{"formula": "Mg2CdSe3", "sg": "Cc", "case": "temperature: 300", "xc": "Boltzmann equation in PET-MAD, on a structure that the potential relaxed and DFT didn't", "4ph share of the total scattering rate of heat-carrying phonons at 300 K (phonon BTE with an ML potential) [%]": 13.0, "Λ50 at 300 K (phonon BTE, MLIP) [nm]": 108.3, "lattice thermal conductivity κa at 300 K (Boltzmann transport, ML potential) [W/(m·K)]": 6.56, "MLIP-based phonon thermal conductivity in the b direction at 300 K from Boltzmann transport theory [W/(m·K)]": 4.97, "lattice contribution to the c-axis thermal conductivity at 300 K from Boltzmann transport theory with a machine learning potential (MLP) [W/(m·K)]": 6.35}
{"formula": "ordered Mg0.75Zn0.25O(120) surface", "sg": "Pmn21", "xc": "r²SCAN+rVV10", "surface energy σ [J m-2]": 1.57}
{"formula": "KTl2MoF6", "sg": "Fm-3m", "xc": "r²SCAN+U", "formation energy [eV/atom]": -2.52}
{"formula": "NbOsB", "sg": "Pbam", "case": "(230) surface", "xc": "DFT-r2SCAN", "surface energy σ [J m-2]": 3.42}
{"formula": "Na2ZnGeO4", "sg": "Pc", "xc": "TASK", "calculated direct–fundamental bandgap difference (TASK) [eV]": 0.09}
{"formula": "HfAu(212) surface", "sg": "P4/mmm", "xc": "DFT-r2SCAN", "electron work function [eV]": 3.83}
{"formula": "ScGaO3", "sg": "Pnma", "xc": "DFT-r2SCAN", "bulk modulus [GPa]": 209}
{"formula": "LiNi5", "sg": "C2/m", "xc": "DFT-r2SCAN", "V/N [Å3/atom]": 10.5}
{"formula": "Mg2SnGeP4", "sg": "I-4", "xc": "DFT-HSE06", "calculated direct band gap [eV]": 2.25, "calculated band gap with SOC [eV]": 2.23}
{"formula": "ScTi2N3", "sg": "P-3m1", "case": "spin-orbit: if heavy", "xc": "anisotropic Eliashberg theory in r²SCAN", "anisotropic Eliashberg Tc with the r2SCAN functional (incl. SOC correction, if any) [K]": 5.1}
{"formula": "chromium(II,III) fluoride (Cr2F5)", "sg": "C2/c", "xc": "DFT-r2SCAN", "formation energy [eV/atom]": -2.95}
{"formula": "Rb2S3", "sg": "Cmc21", "xc": "r²SCAN+rVV10", "shear modulus [GPa]": 10, "Young's modulus [GPa]": 25}
{"formula": "SrInBi", "sg": "Pnma", "xc": "DFT-r2SCAN", "volumetric mass density [g/cm^3]": 6.42, "formation energy ΔEcp relative to the most competing phases [meV per atom]": 9, "cohesive energy [eV/atom]": 2.88, "N(EF) [per eV per atom]": 0.16}
{"formula": "MgAl2Te4(100) surface", "sg": "I-4", "xc": "r²SCAN+rVV10", "ionization potential [eV]": 5.65}
{"formula": "D0a TiCu3", "xc": "DFT-r2SCAN", "magnetic moment [μB per atom]": 0.00}
{"formula": "TiSiO3", "sg": "C2/m", "xc": "r²SCAN+U+rVV10", "remark": "without scattering by spins", "BTE-calculated LTC along the a axis at 300 K using r2SCAN+U [W/(m·K)]": 23.43, "lattice thermal conductivity along the b axis at 300 K (BTE, r2SCAN+U) [W/(m·K)]": 20.98, "lattice thermal conductivity along the c axis at 300 K (BTE, r2SCAN+U) [W/(m·K)]": 18.82, "κl,avg (300 K, isotopically pure, BTE, r²SCAN+U) [W/(m·K)]": 21.30, "phonon thermal conductivity κph in the direction where it is highest, from the Boltzmann equation with r2SCAN+U at 300 K [W/(m·K)]": 23.44}
{"formula": "Pb2ZrTiO6", "sg": "P4mm", "xc": "r²SCAN+rVV10", "formation energy [eV/atom]": -2.68}
{"formula": "ordered Hg0.8Zn0.2Se(11-26) surface", "sg": "R3m", "xc": "r²SCAN+rVV10", "surface energy σ [J m-2]": 0.39}
{"formula": "Ti2WO6", "sg": "P-31m", "xc": "r²SCAN+U", "formation energy [eV/atom]": -2.81}
{"formula": "Cu2ZrAl", "sg": "P4/mmm", "xc": "DFT-r2SCAN", "remark": "the magnetic order is undecided", "magnetic moment [μB per atom]": 0.00}
{"formula": "Li2CdCl4", "sg": "Imma", "xc": "Boltzmann equation in r²SCAN", "r2SCAN BTE mode-averaged phonon linewidth normalized by frequency at 300 K [%]": 10.03}
{"formula": "Sr3AlSb3", "sg": "Cmce", "xc": "DFT-HSE06", "calculated band gap [eV]": 1.03, "experiment": "band gap = 0.7 eV"}
{"formula": "δ-strontium metasilicate(10-1) surface", "xc": "DFT-r2SCAN", "surface energy σ [J m-2]": 0.84}
{"formula": "CsLaZnTe3", "sg": "Cmcm", "xc": "DFT-r2SCAN", "clamped-ion permittivity ε∞ computed with the r2SCAN functional": 5.84}